Simulation summary

InGaZnO4 (amorphous, low density, 5.53 g/cm³), O atom (bonded to 1 Ga and 2 Zn; 3.65 Å from the defect) at an O vacancy holding one H (charge +1; as H on metal; the missing O was bonded to 1 In and 2 Ga; nearest metals Ga at 1.8 Å, Ga at 1.8 Å, In at 2.2 Å, Zn at 3.4 Å and In at 3.4 Å) by DFT-r2SCAN (remark: such values missed their lab check; a learned potential made the glass) => ¹⁷O QCC (C_Q) 4.58 MHz, EFG tensor asymmetry 0.65
amorphous indium gallium zinc oxide with an atomic ratio of In:Ga:Zn = 4:2:3, O atom (bonded to 2 In, 1 Ga and 1 Zn; 2.93 Å from the defect) at an O vacancy (charge +2; the missing O was bonded to 2 In, 1 Ga and 1 Zn; nearest metals Zn at 2.0 Å, In at 2.3 Å, In at 2.4 Å, Ga at 2.5 Å and Ga at 2.7 Å) by DFT-r2SCAN (remark: such values missed their lab check; a learned potential made the glass) => ¹⁷O QCC (C_Q) 2.91 MHz, EFG tensor asymmetry 0.55
amorphous Ga2O3, O atom (bonded to 3 Ga; 3.89 Å from the defect) at an O vacancy (charge +2; the missing O was bonded to 2 Ga; nearest metals Ga at 2.4 Å, Ga at 2.7 Å, Ga at 3.0 Å, Ga at 3.3 Å and Ga at 3.5 Å) by LAK on r2SCAN geometries (remark: such values missed their lab check; a learned potential made the glass) => ¹⁷O QCC (C_Q) 4.72 MHz
amorphous In-Ga-Zn oxide (In:Ga:Zn = 1:1:2), O atom (bonded to 1 In, 1 Ga and 2 Zn at 1.90 to 2.25 Å), defect-free, quenched sample 4 by LAK on r2SCAN geometries (remark: such values missed their lab check; a learned potential made the glass) => ¹⁷O QCC (C_Q) 2.91 MHz
amorphous indium gallium zinc oxide with an atomic ratio of In:Ga:Zn = 2:2:1, O atom (bonded to 1 In and 2 Ga; 3.34 Å from the defect) at interstitial H (charge -1; as a hydroxyl; nearest metals Ga at 2.3 Å, Ga at 2.8 Å, In at 2.9 Å, Zn at 2.9 Å and In at 3.3 Å) by LAK on r2SCAN geometries (remark: such values missed their lab check; a learned potential made the glass; metals trap two of the electrons, and in HSE06 such forms are almost never as stable as charge +1; includes a lasting rearrangement of the glass) => ¹⁷O QCC (C_Q) 4.74 MHz
amorphous In-Zn oxide (In:Zn = 1:1), O atom (bonded to 3 In and 1 Zn; 3.35 Å from the defect) at interstitial H (charge +1; as a hydroxyl; nearest metals Zn at 2.4 Å, Zn at 2.6 Å, In at 2.6 Å, In at 2.8 Å and In at 3.0 Å) by DFT-r2SCAN (remark: such values missed their lab check; a learned potential made the glass) => ¹⁷O QCC (C_Q) -1.27 MHz, EFG tensor asymmetry 0.80
amorphous indium gallium zinc oxide with an atomic ratio of In:Ga:Zn = 1:3:2, O atom (bonded to 1 In, 1 Ga and 1 Zn at 1.81 to 2.17 Å), defect-free, quenched sample 1 by LAK on r2SCAN geometries (remark: such values missed their lab check; a learned potential made the glass) => ¹⁷O QCC (C_Q) 4.66 MHz
amorphous In-Ga oxide (In:Ga = 1:2), O atom (bonded to 2 In and 1 Ga at 1.84 to 2.21 Å) (the lower in coupling of 2 such), defect-free, quenched sample 2 by r2SCAN with semicore states (remark: such values missed their lab check; a learned potential made the glass) => ¹⁷O QCC (C_Q) 4.67 MHz
amorphous indium gallium zinc oxide with an atomic ratio of In:Ga:Zn = 2:3:1, O atom (bonded to 1 In and 2 Ga at 1.83 to 2.24 Å), defect-free, quenched sample 2 by LAK on r2SCAN geometries (remark: such values missed their lab check; a learned potential made the glass) => ¹⁷O QCC (C_Q) 5.39 MHz
amorphous indium gallium zinc oxide with an atomic ratio of In:Ga:Zn = 3:1:1, O atom (bonded to 2 In and 1 Zn; 3.09 Å from the defect) at interstitial H (charge -1; as H on metal; nearest metals In at 1.9 Å, In at 1.9 Å, Ga at 2.7 Å, Zn at 3.0 Å and Zn at 3.0 Å) by HSE06 on r2SCAN geometries (remark: such values missed their lab check; a learned potential made the glass; usually not the lowest form at this charge; includes a lasting rearrangement of the glass) => ¹⁷O QCC (C_Q) 2.48 MHz
amorphous indium gallium zinc oxide with an atomic ratio of In:Ga:Zn = 5:1:6, O atom (bonded to 2 In and 2 Zn; 3.20 Å from the defect) at an O vacancy (charge +2; the missing O was bonded to 3 In and 1 Zn; nearest metals In at 2.4 Å, In at 2.5 Å, Zn at 2.7 Å, In at 2.9 Å and Zn at 3.1 Å) by HSE06 on r2SCAN geometries (remark: such values missed their lab check; a learned potential made the glass) => ¹⁷O QCC (C_Q) -2.79 MHz
a-InGaO (In:Ga = 2:1), O atom (bonded to 2 In and 1 Ga; 3.74 Å from the defect) at an O vacancy (charge +2; the missing O was bonded to 1 In and 2 Ga; nearest metals Ga at 2.3 Å, Ga at 2.4 Å, In at 2.4 Å, Ga at 3.1 Å and Ga at 3.1 Å) by DFT-r2SCAN (remark: such values missed their lab check; a learned potential made the glass; the structure isn't a minimum in HSE06; includes a lasting rearrangement of the glass) => ¹⁷O QCC (C_Q) 3.12 MHz, EFG tensor asymmetry 0.27
amorphous indium gallium zinc oxide with an atomic ratio of In:Ga:Zn = 10:1:1, O atom (bonded to 4 In at 2.15 to 2.20 Å), defect-free, quenched sample 4 by LAK on r2SCAN geometries (remark: such values missed their lab check; a learned potential made the glass) => ¹⁷O QCC (C_Q) 1.41 MHz
amorphous indium gallium zinc oxide with an atomic ratio of In:Ga:Zn = 2:1:1, O atom (bonded to 1 Ga and 2 Zn; 3.98 Å from the defect) at interstitial H (charge -1; as a hydroxyl; nearest metals In at 2.5 Å, In at 2.7 Å, Zn at 2.7 Å, In at 2.8 Å and Ga at 3.0 Å) by DFT-r2SCAN (remark: such values missed their lab check; a learned potential made the glass; metals trap two of the electrons, and in HSE06 such forms are almost never as stable as charge +1; includes a lasting rearrangement of the glass) => ¹⁷O QCC (C_Q) 5.69 MHz, EFG tensor asymmetry 0.32
amorphous In-Ga-Zn oxide (In:Ga:Zn = 1:2:1), O atom (bonded to 2 In and 2 Zn at 1.94 to 2.15 Å), defect-free, quenched sample 1 by r2SCAN with semicore states (remark: such values missed their lab check; a learned potential made the glass; the sign means little, as η is near 1) => ¹⁷O QCC (C_Q) 1.38 MHz
amorphous In-Ga-Zn oxide (In:Ga:Zn = 2:1:3), O atom (bonded to 3 In and 1 Zn; 3.64 Å from the defect) at an O vacancy (charge 0; the missing O was bonded to 1 In, 2 Ga and 1 Zn; nearest metals Ga at 1.5 Å, In at 1.9 Å, Zn at 2.0 Å, Ga at 2.4 Å and In at 3.2 Å) by LAK on r2SCAN geometries (remark: such values missed their lab check; a learned potential made the glass) => ¹⁷O QCC (C_Q) 2.74 MHz